Computed values

formula  theory  remark  result
non-crystalline 44.2Al<sub>2</sub>O<sub>3</sub>-29.5ZnO-10.9Na<sub>2</sub>O-15.5SiO<sub>2</sub> (mol%)  r²SCAN+rVV10  a learned potential made the glass  density 3.305 g/cm3; tensile modulus 107 GPa; mean cation coordination number 4.44; average bond length 1.927 Å; formation energy per atom -2.82 eV/atom
non-crystalline 55SiO<sub>2</sub>-28CaO-17ZrO<sub>2</sub> (mol%)  r²SCAN with HSE06's shift  a learned potential made the glass  calculated Tauc bandgap E<sub>g</sub> 5.88 eV; refractive index at 633 nm 1.685
non-crystalline 66ZnO-34SnO<sub>2</sub> (mol%)  DFT (r2SCAN)  a learned potential made the glass  static dielectric constant ε<sub>0</sub> 14.2
amorphous C56H26Si10N8 at 2.795 g/cm³  r²SCAN+rVV10  a learned potential made the glass  tensile modulus 339 GPa; mean coordination 3.67; average bond length 1.593 Å; formation energy per atom 0.197 eV/atom; hydrostatic pressure 21 GPa
non-crystalline 65.5SiO<sub>2</sub>-21.2B<sub>2</sub>O<sub>3</sub>-13.3TiO<sub>2</sub> (mol%)  r²SCAN+rVV10  a learned potential made the glass  density 2.278 g/cm3; tensile modulus 50.4 GPa; mean cation coordination number 3.72; average bond length 1.574 Å; formation energy per atom -2.85 eV/atom
non-crystalline As<sub>29</sub>Ge<sub>19</sub>Si<sub>11</sub>Se<sub>41</sub>  DFT (r2SCAN)  a learned potential made the glass  static dielectric constant ε<sub>0</sub> 11.5
non-crystalline 43.8HfO<sub>2</sub>-31.2BaO-20.8TiO<sub>2</sub>-4.2Al<sub>2</sub>O<sub>3</sub> (mol%)  DFT (r2SCAN)  a learned potential made the glass  static dielectric constant ε<sub>0</sub> 16.3
amorphous Y62Nb22La16 oxide  r²SCAN with HSE06's shift  a learned potential made the glass  calculated Tauc bandgap E<sub>g</sub> 4.50 eV; refractive index at 633 nm 2.068
non-crystalline 38.9La<sub>2</sub>O<sub>3</sub>-61.1TiO<sub>2</sub> (mol%)  r²SCAN with HSE06's shift  a learned potential made the glass  calculated Tauc bandgap E<sub>g</sub> 4.54 eV; refractive index at 633 nm 2.129
non-crystalline Ge<sub>36</sub>Si<sub>27</sub>Se<sub>37</sub>  DFT (r2SCAN)  a learned potential made the glass  static dielectric constant ε<sub>0</sub> 14.0
non-crystalline 67Al<sub>2</sub>O<sub>3</sub>-33Sc<sub>2</sub>O<sub>3</sub> (mol%)  r²SCAN+rVV10  a learned potential made the glass  density 3.388 g/cm3; tensile modulus 149 GPa; mean cation coordination number 4.99; average bond length 1.923 Å; formation energy per atom -3.42 eV/atom
non-crystalline 24.2Al<sub>2</sub>O<sub>3</sub>-41HfO<sub>2</sub>-34.8TiO<sub>2</sub> (mol%)  r²SCAN+rVV10  a learned potential made the glass  density 5.772 g/cm3; tensile modulus 145 GPa; mean cation coordination number 5.51; average bond length 1.967 Å; formation energy per atom -3.41 eV/atom
amorphous Si55B37Ca8 oxide  r²SCAN+rVV10  a learned potential made the glass  density 2.206 g/cm3; tensile modulus 48.1 GPa; mean cation coordination number 3.82; average bond length 1.646 Å; formation energy per atom -2.85 eV/atom
non-crystalline As<sub>20</sub>Sb<sub>18</sub>Se<sub>62</sub>  r²SCAN+D3  a learned potential made the glass  calculated E<sub>gap</sub> (excl. tail states) 1.49 eV
a-Co<sub>52</sub>Fe<sub>28</sub>B<sub>20</sub>  DFT (r2SCAN)  a learned potential made the glass  density 7.990 g/cm3; mean coordination 12.3; average bond length 2.430 Å; formation energy per atom 0.00529 eV/atom
non-crystalline 64.2SnO<sub>2</sub>-25.8In<sub>2</sub>O<sub>3</sub>-10.1WO<sub>3</sub> (mol%)  r²SCAN+rVV10  a learned potential made the glass  density 6.709 g/cm3; tensile modulus 106 GPa; mean cation coordination number 5.77; average bond length 2.085 Å; formation energy per atom -1.81 eV/atom